| formula | case | functional | remark | largest free energy barrier at 25 °C measured from the reactants or any preceding minimum [kJ/mol] | log₁₀(k_TST/s⁻¹) per bond (25 °C, [etchant] = 1 M) |
|---|---|---|---|---|---|
| HO2⁻ cleavage of the Si-O bond in Si(CH3)2(OH)-OSi(OH)3, a cluster model of low-k organosilicate glass, in aqueous solution with the O-O bond of HO2⁻ retained | 3 extra explicit H2O, [etchant] = 1 M, associative pathway | r2SCAN-D4/SMD//B3LYP-D4 | this method missed its lab check | 70.2 | 0.5 |